The reaction O-VCl3* + H2O → O-VCl2(OH)* + HCl (co-reactant's ligand exchange; following O-H* + VCl4 → O-VCl3* + HCl; the grafted V is bonded to one O and one OH of the surface) on hydroxylated α-cristobalite SiO2(101) with 4.9 single silanols per nm² (1.63 nm² simulation cell) was studied in transition-state theory on r2SCAN+rVV10 (remark: this method missed its lab check on barriers; the products lie above the transition state), where its log10 of the reaction rate per free site in s⁻¹ from the gas at 1 Torr and 300 °C equals 4.6, its log10 of the reaction rate per free site in s⁻¹ from the gas at 1 Torr and 400 °C equals 4.2, its log₁₀ of the first-order rate constant for reaction from the adsorbed state, in s⁻¹, at 100 °C equals 3.7, its log₁₀ of the first-order rate constant for reaction from the adsorbed state, in s⁻¹, at 200 °C equals 5.6, its log₁₀ of the first-order rate constant for reaction from the adsorbed state, in s⁻¹, at 300 °C equals 6.7 and its log₁₀ of the first-order rate constant for reaction from the adsorbed state, in s⁻¹, at 400 °C equals 7.6.